Computed values

NiPd3Al4 (P4/mmm); r2SCAN; bare conduction-electron plasma energy Ep: 7.49 eV; minimum unscreened plasma energy over polarizations: 7.03 eV; lowest volume plasmon energy Ep: 18.24 eV; negative of the ratio of the real to the imaginary part of the permittivity at 633 nm: 1.2; percentage of solar radiation absorbed by an opaque slab: 30 %; visible light transmittance of a 10 nm film: 61 %
Ca2PbCuF8 (calcium lead copper fluoride) (P-1, triclinic); r2SCAN; electron DOS effective mass: 9.3 m₀; conduction band effective density of states Nc at 300 K: 7.1e+20 per cm³; splitting between the lowest CB and the next like-spin CB: 3.14 eV; E_CBM(opposite spin) − E_CBM: 3.08 eV; effective mass of holes: 3.1 m₀; effective hole mass for density of states calculations: 2.6 m₀